| Formula | Case | Functional | Remark | Result |
|---|---|---|---|---|
| H$_{2}$O* + Cl* → HCl* + OH* over the Ni-terminated δ-Ni$_{2}$Si (100) surface (cell axes b < a < c) | - | optB88-vdW//rev-vdW-DF2 | the same calculation in rev-vdW-DF2 missed its lab check; a lower minimum lies just before the saddle; the top lies below the separated reactants or products | barrier height from the separately adsorbed reactants 0.66 eV |
| clean surface of InGaZnO$_{4}$ in the amorphous phase | surface O atom (bonded to Ga, and to Si of the adsorbate; 0.5 Å below the adsorbate-free surface's top heavy atom) beside reacted Si2Cl6 (split into Cl5Si2 (on O and Zn) and Cl (on Ga)), coverage 0.86 per nm² | r²SCAN ΔSCF on r²SCAN+rVV10 geometries | its lab check passed, but had no case like this; one small patch, and a learned potential made the glass; other products may be lower | oxygen 1s ionisation energy referred to the adsorbate-free surface's vacuum level after calibration against a single measured line 537.13 eV; oxygen 1s core-electron binding energy shift (ΔCEBE) from the same level in the substrate 1.09 eV; O 1s CLS in the initial-state approximation, relative to the substrate peak 0.34 eV; final-state relaxation term in BE(O 1s) − BE(substrate O 1s) 0.75 eV |